[HSE06] magnesium sulphide (space group P6_3mc), at 10 GPa: computed minimum direct energy gap = 5.235 eV
[r²SCANh] HfSSe (space group P3m1), at 0.5 GPa: computed minimum direct energy gap = 1.922 eV